Computed values

Ba4Cu3Ag in Pmm2 was studied in DFT-r2SCAN, where its ħω_p (intraband, unscreened) equals 3.14 eV, its minimum Drude plasma frequency over polarization directions equals 2.68 eV, its lowest bulk plasmon energy equals 5.68 eV, its LSPR quality factor −ε′/ε″ (λ = 633 nm) equals 0.73, its solar absorptance of an opaque sample equals 42 % and its visible light transmittance of a 10 nm film equals 48 %.
Within DFT-HSE06, Rb6HCl2F3 in C2/m is found to have a calculated E_g of 4.7 eV.
Within DFT-r2SCAN, CeNiBiH2 in P63/mmc is found to have a 5d orbital population per Ce atom (occupied states) of 2.1, a cerium 5d band centre (filled states only, Fermi level at zero) of -3.44 eV, a 4f orbital population per Ce atom (occupied states) of 1.3, a cerium 4f band centre (filled states only, Fermi level at zero) of -0.55 eV, a 3d orbital population per Ni atom (occupied states) of 8.9 and a nickel 3d band centre (filled states only, Fermi level at zero) of -2.47 eV.
Within DFT-r2SCAN, Sc6SnSi2 in Immm is found to have an electronic DOS at the Fermi energy of 0.64 per eV per atom.
Within r²SCAN+U+rVV10, HfVI6 in P-31m is found to have an E_hull of 1 meV per atom, a density ρ of 5.46 g/cm^3 and a formation energy with SOC of -0.913 eV per atom.
Sr2TaN3 in C2/c was studied in r²SCAN shifted to the HSE06 gap, where its real part of the refractive index at 589 nm with the electric field 18° off the a axis equals 2.39, its refractive index at 15° from [001] at a wavelength of 589 nm equals 2.42 and its refractive index along the b axis at 589 nm equals 2.42.
Sn2TeSe3 in Pmn21 was studied in r²SCAN+rVV10, where its wavelength of the reflectance dip equals 480 nm and its R at the reflectance dip equals 31 %.
Within DFT-r2SCAN, PdPtAg14 in Amm2 is found to have a mean atoms-in-molecules (AIM) charge on Pd of -0.17 e, a mean atoms-in-molecules (AIM) charge on Pt of -0.48 e and a mean atoms-in-molecules (AIM) charge on Ag of 0.05 e.
Sc2Te3 in Immm was studied in r²SCAN+rVV10, where its mean atoms-in-molecules (AIM) charge on Sc equals 1.69 e and its mean atoms-in-molecules (AIM) charge on Te equals -1.12 e.
Within r²SCAN+rVV10, C10H26IKN2O6 in P-1 is found to have a 2p orbital population per N atom (occupied states) of 2.4, a centre of gravity of the occupied N 2p states with respect to the top of the valence band of -6.40 eV, a 1s orbital population per H atom (occupied states) of 0.6, a centre of gravity of the occupied H 1s states with respect to the top of the valence band of -5.67 eV, a 5p orbital population per I atom (occupied states) of 5.7 and a centre of gravity of the occupied I 5p states with respect to the top of the valence band of -0.09 eV.
Within DFT-r2SCAN, MgRh5Zn4 in P4/mmm (remark: metallic, and in good metals electrons carry most of the heat) is found to have a ratio of bulk modulus to shear modulus of 2.22, a P-wave velocity V_P of 5.38 km s⁻¹, a shear-wave speed c_s of 2.85 km s⁻¹, a Debye sound velocity v_D of 3.19 km s⁻¹, a Debye temperature of 398 K and an amorphous limit of the lattice thermal conductivity of 1.1 W/(m K).
Sc2ZrAg in Imm2 was studied in DFT-r2SCAN, where its Im ε_inter at ħω = 0.5 eV equals 99, its Im ε_inter at ħω = 0.75 eV equals 59, its Im ε_inter at ħω = 1 eV equals 37, its Im ε_inter at ħω = 1.25 eV equals 24, its Im ε_inter at ħω = 1.5 eV equals 20 and its Im ε_inter at ħω = 2 eV equals 20.